Task: estimate the HSE06 result for a Bi substitutional on Ge (next to 4 Ge, 1 Nb, 5 Si and 4 Ti) in Ti3NbGe5Si3 in P2 (1 in 15).
Answer: density of states within about 0.4 eV of the Fermi level 0.245 states/eV per atom